Computed values

MACE-MPA-0 (machine-learned potential) run on BaMg3Ge8O20 [Pm] finished: formation energy from the elements = -2.0 eV atom⁻¹